* CrFeP [Pnma, No. 62]: DFT (r2SCAN) elastic compliance S11 at 0 K 3.46 1/TPa, elastic compliance S22 at 0 K 3.10 1/TPa, elastic compliance S33 at 0 K 2.73 1/TPa, elastic compliance S12 at 0 K -0.71 1/TPa, elastic compliance S13 at 0 K -0.51 1/TPa, elastic compliance S23 at 0 K -0.60 1/TPa
* Sc3VO6 [R-3, No. 148]: r2SCAN+U elastic compliance sum S11 + S12 at 0 K 3.68 1/TPa, elastic compliance S13 at 0 K -2.04 1/TPa, elastic compliance S33 at 0 K 6.27 1/TPa
* WRu3 [P-6m2, No. 187]: DFT (r2SCAN) elastic compliance sum S11 + S12 at 0 K 1.57 1/TPa, elastic compliance S13 at 0 K -0.50 1/TPa, elastic compliance S33 at 0 K 1.96 1/TPa
* FeAl3Si2 [Pbcn, No. 60]: DFT (r2SCAN) elastic compliance S11 at 0 K 4.27 1/TPa, elastic compliance S22 at 0 K 4.15 1/TPa, elastic compliance S33 at 0 K 4.15 1/TPa, elastic compliance S12 at 0 K -0.66 1/TPa, elastic compliance S13 at 0 K -0.83 1/TPa, elastic compliance S23 at 0 K -0.70 1/TPa